Simulation summary

formula & space group & case & theory & theoretical band gap [eV] & measured \\
\hline
Ba3P2O2Se6 & P-3m1, no. 164 & +1.5% biaxial strain parallel to (0001), zero out-of-plane strain & HSE & 2.03 & - \\
Ba2ZrNbO6 & Fm-3m, no. 225 & pressurized to 2 GPa & HSEsol & 0.00 & - \\
SrAg2S2 & P-3m1, no. 164 & - & r²SCAN & 1.24 & - \\
NaMoCl6 & R-3, no. 148 & uniaxial ε_[0001] = +3%, ε⊥ = 0 & GGA-PBEsol & 0.00 & - \\
TaAsP & P-1, no. 2 & - & r²SCAN & 0.00 & - \\
Al2O3 & C2/m, no. 12 & using the Ga2O3 cell parameters & HSE & 5.55 & unstrained Al2O3 (θ, C2/m): band gap = 7.4 eV \\
Cs2KCuF6 & Fm-3m, no. 225 & -0.8% isotropic strain within the (111) plane & HSE12 & 5.09 & - \\
MgTe & R-3m, no. 166 & -0.5% isotropic strain within the (0001) plane & HSE06+D3(BJ) & 2.49 & unstrained MgTe (phase not stated): band gap = 3.49 eV \\